Computed values

Crystal & Space group & Functional & Remark & r2SCAN spin Hall conductivity with spin polarization parallel to the spin current [ħ/e S/cm] & σ$_{SH}$ (r2SCAN) [ħ/e S/cm] \\
\hline
NbO$_{4}$Ti & Cmmm, No. 65 & r2SCAN, intrinsic part, bands filled at 300 K & without its moments & 42 & -26 \\
Y4AsTe3 & Cmmm & r2SCAN, intrinsic part, bands filled at 300 K & - & 37 & -22 \\
zeta-phase C$_{3}$Ta$_{4}$ & - & r2SCAN, intrinsic part, bands filled at 300 K & - & 33 & -619 \\
Chevrel-phase Mo$_{3}$Te$_{4}$ & - & r2SCAN, intrinsic part, bands filled at 300 K & - & 109 & -215 \\
Y2Ir3Si & R-3m & r2SCAN, intrinsic part, bands filled at 300 K & - & 259 & 362 \\
Sn$_{3}$ZnZr$_{5}$ & P6$_{3}$/mcm, No. 193 & r2SCAN, intrinsic part, bands filled at 300 K & - & 7 & -122 \\
V2MoRu & Fm-3m & r2SCAN, intrinsic part, bands filled at 300 K & - & 0 & -95 \\
Bi$_{2}$HgSn$_{2}$ & I4/mmm, No. 139 & r2SCAN, intrinsic part, bands filled at 300 K & - & 179 & 229 \\
Li4ThPt2 & P42/mnm & r2SCAN, intrinsic part, bands filled at 300 K & - & 173 & 679 \\
AcAlPt & P2$_{1}$3, No. 198 & r2SCAN, intrinsic part, bands filled at 300 K & - & 92 & 337 \\
RhTe$_{2}$Th$_{3}$ & C2/m, No. 12 & r2SCAN, intrinsic part, bands filled at 300 K & - & 79 & -160 \\
InBi2Te & P4/mmm & r2SCAN, intrinsic part, bands filled at 300 K & - & 117 & 136 \\
O$_{4}$Pd$_{3}$Sr & Pm-3n, No. 223 & r2SCAN, intrinsic part, bands filled at 300 K & - & 0 & 215 \\
GeLuRu & Pnma, No. 62 & r2SCAN, intrinsic part, bands filled at 300 K & - & 108 & 68 \\
Al$_{2}$CTa$_{3}$ & P4$_{1}$32, No. 213 & r2SCAN, intrinsic part, bands filled at 300 K & - & 0 & -330 \\
Ta2GaC MAX phase & P63/mmc & r2SCAN, intrinsic part, bands filled at 300 K & - & 63 & -290 \\
Sc4Ir2In5 & P2/m & r2SCAN, intrinsic part, bands filled at 300 K & - & 322 & 35 \\
BeMo$_{2}$ & I4/mcm, No. 140 & r2SCAN, intrinsic part, bands filled at 300 K & - & 280 & -832 \\
Ir$_{2}$MgPa$_{2}$ & P4/mbm, No. 127 & r2SCAN, intrinsic part, bands filled at 300 K & - & 211 & 570 \\